- TbMn4Au (F-43m): HSE06 (remark: not the ground state) calculated bandgap 0.0 eV